Q: What does transition-state theory on rev-vdW-DF2//r²SCAN+rVV10 give for the reaction 4 PC8H18O3* → P2C16H34O5* + PC8H19O3* + PC8H17O3* + H2O* at a full inhibitor layer of octylphosphonic acid (bound by OctPO3H2 → PC8H18O3* + ½ H2; 5.0 per nm²) on bare TiN(100) (1.78 nm² cell) (remark: r2SCAN+rVV10 missed its lab check on layers' densities and losses; a higher saddle may lie on the way; faster ways of decomposing weren't searched; other bonds change too; the product can fall back, so it assumes a further step that takes 1 s; the products may lie far above their lowest places; the saddle may be that of another motion; with estimated vibrations)?
A: The log10 of the net rate per site in s⁻¹ at 150 °C, ignoring competing reactions is -13.9, the log10 of the net rate per site in s⁻¹ at 250 °C, ignoring competing reactions is -11.2, the log10 of the net rate per site in s⁻¹ at 350 °C, ignoring competing reactions is -9.4 and the log10 of the net rate per site in s⁻¹ at 450 °C, ignoring competing reactions is -8.2.

Q: What does transition-state theory on rev-vdW-DF2//r²SCAN+rVV10 give for the reaction MoCl5 → MoCl4* + Cl* at a full inhibitor layer of octylphosphonic acid (bound by OctPO3H2 → PC8H18O3* + ½ H2; 5.9 per nm²), less one molecule per cell, on Mo(110) (clean surface) (A = 1.54 nm², P = 10 Pa) (remark: not checked against measurements; a product has no bond to the surface, and might desorb; each molecule is taken to wait as the bound ion; from a constrained structure, not a true saddle; the adsorbed precursor is ionized, so this holds only at about one per cell; the reference layer relaxed to a lower form; the top may be a constrained point on the way into the layer; with estimated vibrations)?
A: The log10 of the net rate per site in s⁻¹ at 250 °C, ignoring competing reactions is -11.8, the log10 of the net rate per site in s⁻¹ at 400 °C, ignoring competing reactions is -9.4 and the log10 of the net rate per site in s⁻¹ at 550 °C, ignoring competing reactions is -7.8.

Task: estimate the transition-state theory on r²SCAN+rVV10 result for the reaction Ru(cymene)(chd·H)* + H2 → RuH(cymene)* + chd·H2 on hydroxylated monoclinic ZrO2(-111), with 4.5 bridging OH per nm², carrying the product of O-H* + Ru(cymene)(chd) → O-Ru(cymene)(chd·H)* (A = 1.33 nm², P = 10 Pa) (remark: not checked against measurements; a lower path may exist).
Answer: log10 of the net rate per site in s⁻¹ at 150 °C, ignoring competing reactions -9.6, log10 of the net rate per site in s⁻¹ at 250 °C, ignoring competing reactions -6.2, log10 of the net rate per site in s⁻¹ at 350 °C, ignoring competing reactions -4.0 and log10 of the net rate per site in s⁻¹ at 450 °C, ignoring competing reactions -2.5

Task: estimate the transition-state theory on HSE06-D3(BJ)//r²SCAN+rVV10 result for the reaction Ru(EtCp)* + H2 → RuH* + EtCpH on amorphous WO3 with 4.1 OH per nm² (a model of tungsten's native oxide), carrying the product of O-H* + Ru(EtCp)(NC4H4) → O-Ru(EtCp)* + pyrrole (A = 1.46 nm², P = 10 Pa) (remark: not checked against measurements; a lower path may exist; a structure isn't fully relaxed; includes a rearrangement of the surface; one patch of a glass that a learned potential made; the product can fall back, so it assumes a further step that takes 1 s; the reference surface relaxed to a lower form; with estimated vibrations).
Answer: log10 of the net rate per site in s⁻¹ at 150 °C, ignoring competing reactions -15.0, log10 of the net rate per site in s⁻¹ at 250 °C, ignoring competing reactions -14.3, log10 of the net rate per site in s⁻¹ at 350 °C, ignoring competing reactions -13.8 and log10 of the net rate per site in s⁻¹ at 450 °C, ignoring competing reactions -13.5

Q: What does transition-state theory on optB88-vdW//r²SCAN+rVV10 give for the reaction N-H* + Ru(tmm)(CO)3 → N-Ru(CO)3(tmm·H)* (Ru(tmm)(CO)3 = tricarbonyl(trimethylenemethane)ruthenium) at a full inhibitor layer of octylphosphonic acid (bound by OctPO3H2 + NH2* → PC8H18O3* + NH3; 4.3 per nm²), less one molecule per cell, on a-Si3N4 surface bearing 4.3 NH2 groups and 4.3 NH groups per nm² (A = 1.16 nm², P = 10 Pa) (remark: not checked against measurements; a lower path may exist; energies may be too low, as the slab itself rearranged; from a constrained structure, not a true saddle; its edge-sharing tetrahedra may be unusually reactive; one patch of a glass that a learned potential made; the final products' energy is unknown; the reference layer relaxed to a lower form; the slab has a lower form; with estimated vibrations)?
A: The log10 of the net rate per site in s⁻¹ at 150 °C, ignoring competing reactions is -61.6, the log10 of the net rate per site in s⁻¹ at 250 °C, ignoring competing reactions is -49.9 and the log10 of the net rate per site in s⁻¹ at 350 °C, ignoring competing reactions is -42.0.

Task: estimate the transition-state theory on HSE06-D3(BJ)//r²SCAN+rVV10 result for the reaction Cl* + MoO2Cl2 → MoO2Cl3* (bound by one of its O in the place of that Cl) on chlorinated monoclinic HfO2(-111), with 2.3 terminal Cl and 6.9 bridging Cl per nm² (1.31 nm² cell, gas at 10 Pa) (remark: r2SCAN+rVV10 missed its lab check on sticking probabilities; includes the strain of a crowded layer; the product can fall back, so it assumes a further step that takes 1 s).
Answer: log10 of the net rate per site in s⁻¹ at 150 °C, ignoring competing reactions -7.2, log10 of the net rate per site in s⁻¹ at 250 °C, ignoring competing reactions -8.4, log10 of the net rate per site in s⁻¹ at 350 °C, ignoring competing reactions -9.2 and log10 of the net rate per site in s⁻¹ at 450 °C, ignoring competing reactions -9.7

Task: estimate the transition-state theory on optB88-vdW//r²SCAN+rVV10 result for the reaction Ru(EtCp)2 → C14H17Ru* + H* (by C-H scission; Ru(EtCp)2 = bis(ethylcyclopentadienyl)ruthenium) at a full inhibitor layer of (dimethylamino)trimethylsilane (bound by SiMe3(NMe2) → SiC5H14N* + ½ H2; 1.9 per nm²), less one molecule per cell, on Cu(110) (clean surface) (A = 1.08 nm², P = 10 Pa) (remark: not checked against measurements; assumes that the H is carried off; with estimated vibrations).
Answer: log10 of the net rate per site in s⁻¹ at 150 °C, ignoring competing reactions -1.8, log10 of the net rate per site in s⁻¹ at 250 °C, ignoring competing reactions 0.9 and log10 of the net rate per site in s⁻¹ at 350 °C, ignoring competing reactions 1.1

Q: What does transition-state theory on r²SCAN+rVV10 give for the reaction O-[C4H12NSi]* + Ru(EtCp)2 → O-Ru(EtCp)* + [C4H12NSi]EtCp (Ru(EtCp)2 = bis(ethylcyclopentadienyl)ruthenium) at a full inhibitor layer of bis(dimethylamino)dimethylsilane (bound by SiMe2(NMe2)2 + H* → SiC4H12N* + C2H7N; 2.0 per nm²), less one molecule per cell, on amorphous MoO3 with 4.1 OH per nm² (a model of molybdenum's native oxide) (1.46 nm² cell, gas at 10 Pa) (remark: not checked against measurements; from a constrained structure, not a true saddle; its electronic state is in doubt; one patch of a glass that a learned potential made; the adsorbed precursor is ionized, so this holds only at about one per cell; with estimated vibrations)?
A: The log10 of the net rate per site in s⁻¹ at 150 °C, ignoring competing reactions is -31.0, the log10 of the net rate per site in s⁻¹ at 250 °C, ignoring competing reactions is -25.2 and the log10 of the net rate per site in s⁻¹ at 350 °C, ignoring competing reactions is -21.3.

Q: What does transition-state theory on rev-vdW-DF2//r²SCAN+rVV10 give for the reaction O-H* + HfCl4 → O-HfCl3* + HCl at a full inhibitor layer of bis(dimethylamino)dimethylsilane (bound by SiMe2(NMe2)2 + H* → SiC4H12N* + C2H7N; 2.1 per nm²) on amorphous SiO2 with 4.1×10¹⁴ OH/cm² (A = 1.45 nm², P = 10 Pa) (remark: not checked against measurements; from a constrained structure, not a true saddle; one patch of a glass that a learned potential made; the slab has a lower form; the top may be a constrained point on the way into the layer; with estimated vibrations)?
A: The log10 of the net rate per site in s⁻¹ at 350 °C, ignoring competing reactions is 1.8.

Task: estimate the transition-state theory on optB88-vdW//r²SCAN+rVV10 result for the reaction Si-H* + MoF6 → Si-MoF5* + HF on Si0.5Ge0.5(100)-(2×1) slab with one H adsorbed on each atom of the surface dimers (A = 1.22 nm², P = 10 Pa) (remark: r2SCAN+rVV10 missed its lab check on sticking probabilities; a higher saddle may lie on the way; a structure isn't fully relaxed; an electron probably moves on adsorption; one random arrangement of the alloy; with estimated vibrations).
Answer: log10 of the net rate per site in s⁻¹ at 150 °C, ignoring competing reactions -5.7, log10 of the net rate per site in s⁻¹ at 250 °C, ignoring competing reactions -4.3, log10 of the net rate per site in s⁻¹ at 350 °C, ignoring competing reactions -3.4 and log10 of the net rate per site in s⁻¹ at 450 °C, ignoring competing reactions -2.7

Q: What does transition-state theory on optB88-vdW//r²SCAN+rVV10 give for the reaction O-H* + InMe3 → O-InMe2* + CH4 (InMe3 = trimethylindium) at a full inhibitor layer of aniline (bound by aniline + OH* → C6H6N* + H2O; 4.5 per nm²) on amorphous Al2O3 with 7.2 OH per nm² (1.11 nm² cell, gas at 10 Pa) (remark: not checked against measurements; one patch of a glass that a learned potential made; the slab has a lower form; with estimated vibrations)?
A: The log10 of the net rate per site in s⁻¹ at 150 °C, ignoring competing reactions is -15.1, the log10 of the net rate per site in s⁻¹ at 250 °C, ignoring competing reactions is -12.8 and the log10 of the net rate per site in s⁻¹ at 350 °C, ignoring competing reactions is -11.3.

Task: estimate the transition-state theory on optB88-vdW//r²SCAN+rVV10 result for the reaction Si-H* + RuO4 → Si-(RuO4·H)* on Si(110), with one H on each top Si atom (1.25 nm² cell, gas at 10 Pa) (remark: r2SCAN+rVV10 missed its lab check on sticking probabilities; a lower path may exist; a lower, reacted state exists; an electron probably moves on adsorption).
Answer: log10 of the net rate per site in s⁻¹ at 150 °C, ignoring competing reactions 3.6, log10 of the net rate per site in s⁻¹ at 250 °C, ignoring competing reactions 3.2, log10 of the net rate per site in s⁻¹ at 350 °C, ignoring competing reactions 2.9 and log10 of the net rate per site in s⁻¹ at 450 °C, ignoring competing reactions 2.6